Calculated properties

When Ca3Pd4In7 (C2/m) is calculated with DFT-r2SCAN, the small-sphere absorption in water over the 400–700 nm range is 23 μm²/μm³ and the small-sphere absorption in water over the 700–1350 nm range is 3.8 μm²/μm³.

When YZn4Zr3 (R-3m, rhombohedral) is calculated with DFT-r2SCAN, the small-sphere absorption in water over the 400–700 nm range is 15 μm²/μm³ and the small-sphere absorption in water over the 700–1350 nm range is 4.7 μm²/μm³.

When PdAg4Au (C2/m) is calculated with DFT-r2SCAN, the small-sphere absorption in water over the 400–700 nm range is 30 μm²/μm³ and the small-sphere absorption in water over the 700–1350 nm range is 3.4 μm²/μm³.

When Ni3Al15Ge4 (Im-3m) is calculated with DFT-r2SCAN, the small-sphere absorption in water over the 400–700 nm range is 8.0 μm²/μm³ and the small-sphere absorption in water over the 700–1350 nm range is 2.4 μm²/μm³.

We ran DFT-r2SCAN on Hf4N2Pd (Cmcm, orthorhombic) and found that its small-sphere absorption in water over the 400–700 nm range is 18 μm²/μm³ and its small-sphere absorption in water over the 700–1350 nm range is 5.6 μm²/μm³.

We ran DFT-r2SCAN on B8Ru6V7 (P6/m, hexagonal) and found that its small-sphere absorption in water over the 400–700 nm range is 8.1 μm²/μm³ and its small-sphere absorption in water over the 700–1350 nm range is 3.0 μm²/μm³.

We ran DFT-r2SCAN on Ni6PtSb (Fm-3m, cubic) and found that its small-sphere absorption in water over the 400–700 nm range is 18 μm²/μm³ and its small-sphere absorption in water over the 700–1350 nm range is 3.0 μm²/μm³.

We ran DFT-r2SCAN on IrMgP (P21/c, monoclinic) and found that its small-sphere absorption in water over the 400–700 nm range is 12 μm²/μm³ and its small-sphere absorption in water over the 700–1350 nm range is 5.3 μm²/μm³.

We ran DFT-r2SCAN on La2NiZn3Ge4 (P-4m2) and found that its small-sphere absorption in water over the 400–700 nm range is 16 μm²/μm³ and its small-sphere absorption in water over the 700–1350 nm range is 4.2 μm²/μm³.

We ran DFT-r2SCAN on YMgAgZn (F-43m) and found that its small-sphere absorption in water over the 400–700 nm range is 20 μm²/μm³ and its small-sphere absorption in water over the 700–1350 nm range is 5.9 μm²/μm³.

When BaRu4As12 (Im-3) is calculated with DFT-r2SCAN, the small-sphere absorption in water over the 400–700 nm range is 4.5 μm²/μm³ and the small-sphere absorption in water over the 700–1350 nm range is 4.0 μm²/μm³.

When AgAl2MgSc4 (R-3m, rhombohedral) is calculated with DFT-r2SCAN, the small-sphere absorption in water over the 400–700 nm range is 20 μm²/μm³ and the small-sphere absorption in water over the 700–1350 nm range is 4.8 μm²/μm³.

We ran DFT-r2SCAN on BaCuSn2 (Cmcm) and found that its small-sphere absorption in water over the 400–700 nm range is 18 μm²/μm³ and its small-sphere absorption in water over the 700–1350 nm range is 7.9 μm²/μm³.

When Ca2CuPt (Amm2, orthorhombic) is calculated with DFT-r2SCAN, the small-sphere absorption in water over the 400–700 nm range is 23 μm²/μm³ and the small-sphere absorption in water over the 700–1350 nm range is 8.3 μm²/μm³.

When Zr2AlSi (Pmmn) is calculated with DFT-r2SCAN, the small-sphere absorption in water over the 400–700 nm range is 14 μm²/μm³ and the small-sphere absorption in water over the 700–1350 nm range is 6.0 μm²/μm³.

When BiLaSb2 (P4/mmm, tetragonal) is calculated with r²SCAN+rVV10, the small-sphere absorption in water over the 400–700 nm range is 13 μm²/μm³ and the small-sphere absorption in water over the 700–1350 nm range is 3.6 μm²/μm³.

When AgIr2La2 (Immm, orthorhombic) is calculated with DFT-r2SCAN, the small-sphere absorption in water over the 400–700 nm range is 13 μm²/μm³ and the small-sphere absorption in water over the 700–1350 nm range is 5.3 μm²/μm³.

When Mg3Zn4Zr (P4/mmm, tetragonal) is calculated with DFT-r2SCAN, the small-sphere absorption in water over the 400–700 nm range is 13 μm²/μm³ and the small-sphere absorption in water over the 700–1350 nm range is 4.5 μm²/μm³.

We ran DFT-r2SCAN on Zr4SnC3 (P63/mmc) and found that its small-sphere absorption in water over the 400–700 nm range is 15 μm²/μm³ and its small-sphere absorption in water over the 700–1350 nm range is 5.3 μm²/μm³.

When MgPt3In2 (P2/m) is calculated with DFT-r2SCAN, the small-sphere absorption in water over the 400–700 nm range is 21 μm²/μm³ and the small-sphere absorption in water over the 700–1350 nm range is 5.1 μm²/μm³.

We ran DFT-r2SCAN on Al4RhSr (Pmma, orthorhombic) and found that its small-sphere absorption in water over the 400–700 nm range is 12 μm²/μm³ and its small-sphere absorption in water over the 700–1350 nm range is 5.3 μm²/μm³.

When Cd3Pb3Th2 (Pmmm, orthorhombic) is calculated with DFT-r2SCAN, the small-sphere absorption in water over the 400–700 nm range is 19 μm²/μm³ and the small-sphere absorption in water over the 700–1350 nm range is 4.1 μm²/μm³.

When AsHfTi (I4/mmm, tetragonal) is calculated with DFT-r2SCAN, the small-sphere absorption in water over the 400–700 nm range is 15 μm²/μm³ and the small-sphere absorption in water over the 700–1350 nm range is 5.2 μm²/μm³.

We ran DFT-r2SCAN on Y3NbRu4 (P4/mmm) and found that its small-sphere absorption in water over the 400–700 nm range is 13 μm²/μm³ and its small-sphere absorption in water over the 700–1350 nm range is 5.5 μm²/μm³.